{"formula": "monoclinic HfO₂", "sg": "P2₁/c", "case": "Ba_Hf, charge -1, spin 1/2, about C1 symmetry, nucleus: O with 1 O at 2.04 Å and 4 Hf at 2.12 to 2.75 Å, with the most spin", "xc": "r²SCAN on HSE06 geometries", "remark": "this charge is never the stable one", "quadrupolar coupling constant χ of oxygen-17 [MHz]": -7.01, "Voronoi atomic spin population ρ [electrons]": 0.503}
{"formula": "m-ZrO₂", "case": "(Y_Zr–Mg_Zr) defect complex, charge 0, spin 1/2, about C1 symmetry, nucleus: O with 3 Zr at 2.06 to 2.16 Å, 3.33 Å from the atom with the most spin", "xc": "r²SCAN on HSE06 geometries", "quadrupolar coupling constant χ of oxygen-17 [MHz]": 0.89, "Voronoi atomic spin population ρ [electrons]": 0.091}